- hydrogen-terminated Si(001)-2×1 surface with SB steps in the non-rebonded configuration, reaction SiCl2(g) + H* → SiHCl2* (insertion in a surface bond) at a surface Si atom at a step's edge, 4.73 nm² surface cell: transition-state theory on HSE06-D3(BJ)//r2SCAN+rVV10 (remark: not checked against measurements) log10 of the number of barrier crossings per second per free site from the gas at 1 Torr, 400 °C 1.6, log10 of the number of barrier crossings per second per free site from the gas at 1 Torr, 600 °C 1.6, log10 of the number of barrier crossings per second per free site from the gas at 1 Torr, 800 °C 1.5, log10 of the number of barrier crossings per second per free site from the gas at 1 Torr, 1000 °C 1.6, lg(k/s⁻¹), adsorbed state → TS, at 400 °C 8.1, lg(k/s⁻¹), adsorbed state → TS, at 600 °C 9.0
- amorphous SiO2 with 4.1 Si-CH3 per nm², etch step (*O)3Si(CH3) + HCl(g) → (*O)2SiCl(CH3) + *OH (HCl breaking the Si-O back bond), at the Si that starts bonded to O at 1.61, O at 1.64, O at 1.66 and C at 1.84 Å, whose 1.66 Å bond breaks, 1.45 nm² cell: transition-state theory on HSE06-D3(BJ)//r2SCAN+rVV10 with a CCSD(T) cluster correction (remark: r2SCAN+rVV10 missed its lab check on barriers; may include the release of crowding strain; one patch of a glass that a learned potential made; one site of one small amorphous model) decadic logarithm of the barrier-crossing frequency per vacant site in s⁻¹ from the gas at 1 Torr and 25 °C -20.1, decadic logarithm of the barrier-crossing frequency per vacant site in s⁻¹ from the gas at 1 Torr and 250 °C -10.5, decadic logarithm of the barrier-crossing frequency per vacant site in s⁻¹ from the gas at 1 Torr and 600 °C -5.3, log₁₀[k(25 °C)/s⁻¹] for reaction from the adsorbed complex -16.2, log₁₀[k(250 °C)/s⁻¹] for reaction from the adsorbed complex -4.4, log₁₀[k(600 °C)/s⁻¹] for reaction from the adsorbed complex 1.9